Computed values

* rhombohedral K₂TaNbO₆ in R3m, (11-23) facet: r2SCAN E_surf 0.93 J m-2